Calculated properties

MgF2(110), reaction Mg* + F* + CH4(g) → Mg(CH3)* + HF(g) at a top Mg atom (originally bonded to 5 F), 1.58 nm² cell by ωB97M-V//r2SCAN+rVV10 (remark: not checked against measurements; a state may be metastable) -> reaction energy of the ligand's uptake 3.50 eV
InF3(01-12), reaction In* + F* + SiI4(g) → InI* + SiFI3(g) at a top In atom (originally bonded to 6 F), 1.17 nm² cell by HSE06-D3(BJ)//r2SCAN+rVV10 (remark: not checked against measurements) -> reaction energy of the ligand's uptake -1.19 eV
fluorinated α-Al2O3(0001), with 10.2 F per nm², reaction Al(CO)* + CO(g) → Al(CO)2* at a top Al atom (originally bonded to 3 F and 3 O), in a rebuilt form of the surface, 1.37 nm² cell by r2SCAN+rVV10 (remark: not checked against measurements; a state may be metastable; the starting site has a lower form; the surface has many rebuilt forms, and lower ones may exist) -> reaction energy of the ligand's uptake -0.03 eV
HfF4(100), reaction Hf* + F* + Htfac(g) → Hf(tfac)* + HF(g) (tfac = trifluoroacetylacetonate) at a top Hf atom (originally bonded to 6 F), 1.52 nm² cell by r2SCAN+rVV10 (remark: not checked against measurements) -> reaction energy of the ligand's uptake -1.00 eV